Crystal; Space group; System; Functional; Remark; A_iso(¹³⁹La) [MHz]; Anisotropic HF constant b of ¹³⁹La (defined by A∥ = a + 2b) [MHz]
hexagonal La2O3; P-3m1, no. 164; O(i), charge +1, spin 1/2, about Ci symmetry, nucleus: La with 7 O at 2.37 to 2.75 Å, 4.11 Å from the atom with the most spin, mean of 2 alike; r²SCAN on HSE06 geometries; "this charge is never the stable one; the isotropic part lacks core polarization"; 0.87; 0.64